Calculated properties

r2SCAN gives the (100) surface of CdHg4SSe4 in I-4m2 (6.4 Å film) a mean distance to the nearest neighbour of 2.591 Å, a distance between the film's outermost nuclei of 4.754 Å and a shortest distance between two atoms of 2.504 Å.
r2SCAN predicts that the (110) face of Ag₂Pt₃ in I4/mmm (thickness t = 3.9 Å) has a mean distance to the nearest neighbour of 2.727 Å, a distance between the film's outermost nuclei of 2.002 Å and a shortest distance between two atoms of 2.670 Å.
PBEsol gives a (100) film of AlCa₂F₈ (ca. 13 Å thick, in the ordered crystal's own setting, outermost Ca sites occupied by Sr) a mean distance to the nearest neighbour of 1.980 Å, a height between the outermost atoms of 11.43 Å and a distance from a replaced site to the nearest atom of the rest of the film of 2.267 Å.
PBEsol gives the (110) face of inverse Heusler GaCoMn₂ (thickness t = 8.0 Å) (remark: doubtful) a mean distance to the nearest neighbour of 2.394 Å, a distance between the film's outermost nuclei of 6.718 Å and a shortest distance between two atoms of 2.344 Å.
PBEsol gives the (0001) face of Sn₆GaIn₈ in R3̄ (thickness t = 12.7 Å) a mean distance to the nearest neighbour of 3.062 Å, a distance between the film's outermost nuclei of 11.30 Å and a shortest distance between two atoms of 2.963 Å.
r2SCAN gives the (112̄0) face of MoW₂Ta₃ in P3m1 (thickness t = 4.6 Å) a mean distance to the nearest neighbour of 2.619 Å, a distance between the film's outermost nuclei of 2.340 Å and a shortest distance between two atoms of 2.548 Å.
r2SCAN gives the (010) face of Sn₅Sr in Immm (thickness t = 10.4 Å) a mean distance to the nearest neighbour of 3.079 Å, a distance between the film's outermost nuclei of 10.13 Å and a shortest distance between two atoms of 2.967 Å.
r2SCAN predicts that the (112̄0) face of Au₃Sr in R3̄m (thickness t = 9.3 Å) has a mean distance to the nearest neighbour of 2.862 Å, a distance between the film's outermost nuclei of 7.188 Å and a shortest distance between two atoms of 2.747 Å.
r2SCAN gives the (100) face of SnGaAg₂Ba in P4/nmm (thickness t = 9.5 Å) a mean distance to the nearest neighbour of 2.840 Å, a distance between the film's outermost nuclei of 7.312 Å and a shortest distance between two atoms of 2.597 Å.
r2SCAN predicts that the (112̄0) face of GaAuZr in P6̄m2 (thickness t = 8.7 Å) has a mean distance to the nearest neighbour of 2.648 Å, a distance between the film's outermost nuclei of 6.793 Å and a shortest distance between two atoms of 2.491 Å.
rev-vdW-DF2 gives a sheet of 2H-VS₂ in P6₃/mmc (2 ML) a mean distance to the nearest neighbour of 2.351 Å, a height between the outermost atoms of 8.942 Å and a mean spacing of the layers of 5.962 Å.
r2SCAN gives the (101̄0) face of Zn₃NiRh₂ in P3̄m1 (thickness t = 10.8 Å) a mean distance to the nearest neighbour of 2.488 Å, a distance between the film's outermost nuclei of 9.631 Å and a shortest distance between two atoms of 2.343 Å.
PBEsol predicts that the (110) face of NiPd₂Pt₃Co₄ in P4/mmm (thickness t = 7.5 Å) has a mean distance to the nearest neighbour of 2.518 Å, a distance between the film's outermost nuclei of 5.699 Å and a shortest distance between two atoms of 2.483 Å.
PBEsol gives the (101̄0) face of Sn₇In₂ in P3̄1m (thickness t = 19.7 Å) a mean distance to the nearest neighbour of 3.164 Å, a distance between the film's outermost nuclei of 17.77 Å and a shortest distance between two atoms of 3.061 Å.
r2SCAN predicts that the (110) face of In₄ZnCa₅ in P4/mmm (thickness t = 5.3 Å) (remark: doubtful: the cells may differ in a second way, such as a distortion that only some of them made, so their differences needn't come from the stated change) has a mean distance to the nearest neighbour of 3.203 Å and a distance between the film's outermost nuclei of 3.405 Å.
r2SCAN gives the (100) face of Mo₂Y₂Ge₂C in C2/m (thickness t = 4.6 Å) a mean distance to the nearest neighbour of 2.246 Å, a distance between the film's outermost nuclei of 3.428 Å and a shortest distance between two atoms of 1.918 Å.
r2SCAN gives the (100) face of TaBa₂As₃ in Cmcm (thickness t = 19.2 Å) a mean distance to the nearest neighbour of 2.788 Å, a distance between the film's outermost nuclei of 17.01 Å and a shortest distance between two atoms of 2.460 Å.
r2SCAN predicts that the (11-20) surface of BaRuPtO6 in P312 (7.9 Å film) has a mean distance to the nearest neighbour of 1.927 Å, a distance between the film's outermost nuclei of 7.671 Å and a shortest distance between two atoms of 1.696 Å.
PBEsol gives a (010) film of IrRh2In3 (about 13 Å thick ({110} on the underlying cubic axes), with Ga for the outermost In) a mean distance to the nearest neighbour of 2.700 Å, a height between the outermost atoms of 10.80 Å and a distance from a replaced site to the nearest atom of the rest of the film of 2.685 Å.
r2SCAN gives the (010) face of Y₆As₅Bi in C2/m (thickness t = 6.2 Å) a mean distance to the nearest neighbour of 2.890 Å, a distance between the film's outermost nuclei of 4.286 Å and a shortest distance between two atoms of 2.822 Å.
r2SCAN gives the (112̄0) face of InHf₄MgN₂ in P6̄m2 (thickness t = 8.0 Å) a mean distance to the nearest neighbour of 2.372 Å, a distance between the film's outermost nuclei of 6.545 Å and a shortest distance between two atoms of 2.066 Å.
PBEsol predicts that a (10-10) film of Al₅CuY₃ (ca. 12 Å thick, in the ordered crystal's own setting, outermost Y sites occupied by Tb) has a mean distance to the nearest neighbour of 2.736 Å, a height between the outermost atoms of 10.84 Å and a distance from a replaced site to the nearest atom of the rest of the film of 2.791 Å.
PBEsol predicts that a (111) film of Ti6Al2C (about 14 Å thick (on the ordered crystal's own axes), with Cd for the outermost Al) has a mean distance to the nearest neighbour of 2.243 Å, a height between the outermost atoms of 12.00 Å and a distance from a replaced site to the nearest atom of the rest of the film of 2.887 Å.
PBEsol gives a (100) film of CrCo5 (about 7 Å thick ({110} on the underlying cubic axes), with Mn for the outermost Co) (remark: doubtful) a mean distance to the nearest neighbour of 2.435 Å, a height between the outermost atoms of 6.241 Å and a distance from a replaced site to the nearest atom of the rest of the film of 2.464 Å.
r2SCAN predicts that the (112̄0) face of SnInY in P3m1 (thickness t = 6.9 Å) has a mean distance to the nearest neighbour of 3.009 Å, a distance between the film's outermost nuclei of 5.546 Å and a shortest distance between two atoms of 2.801 Å.
r2SCAN gives the (11-20) surface of TiIrGe in P-6m2 (4.2 Å film) a mean distance to the nearest neighbour of 2.529 Å, a distance between the film's outermost nuclei of 2.791 Å and a shortest distance between two atoms of 2.499 Å.
HSE06 gives the (110) face of Cd₂Rb₂SSe₂ in C2/m (thickness t = 8.1 Å) a mean distance to the nearest neighbour of 2.731 Å, a distance between the film's outermost nuclei of 7.302 Å and a shortest distance between two atoms of 2.421 Å.
r2SCAN gives the (10-10) surface of Au2Ag7 in P-62m (6.9 Å film) a mean distance to the nearest neighbour of 2.805 Å, a distance between the film's outermost nuclei of 4.769 Å and a shortest distance between two atoms of 2.781 Å.
PBEsol predicts that the (111) surface of Rh3Ni in Pm-3m (4.3 Å film) has a mean distance to the nearest neighbour of 2.558 Å, a distance between the film's outermost nuclei of 2.080 Å and a shortest distance between two atoms of 2.558 Å.
PBEsol predicts that a (10-10) film of AlMn₂O₆ (ca. 8 Å thick, in the ordered crystal's own setting, outermost Mn sites occupied by Cr) has a mean distance to the nearest neighbour of 1.716 Å, a height between the outermost atoms of 8.047 Å and a distance from a replaced site to the nearest atom of the rest of the film of 1.588 Å.
HSE06 predicts that the (112̄0) face of LaSF in P6̄m2 (thickness t = 4.1 Å) has a mean distance to the nearest neighbour of 2.507 Å, a distance between the film's outermost nuclei of 2.927 Å and a shortest distance between two atoms of 2.309 Å.
HSE06 gives the (010) face of HgCd₃SeTe₃ in Cm (thickness t = 4.5 Å) a mean distance to the nearest neighbour of 2.682 Å, a distance between the film's outermost nuclei of 2.956 Å and a shortest distance between two atoms of 2.593 Å.